DFT results

antiperovskite Sc₃InN, -4.5% biaxial strain parallel to (001) | PET-MAD-S 1.6 (machine-learned potential) (remark: without LO-TO splitting) | highest optical phonon frequency at Γ 572 cm⁻¹
NiCuAl (Pmmm) | EAM (force field) (remark: without LO-TO splitting) | highest optical phonon frequency at Γ 340 cm⁻¹
WSe2, sheet | PBE0@PBE | calculated energy gap 2.7 eV
Zn₃InAlO₆ (R3m) | SCAN | calculated Eg^dir 1.657 eV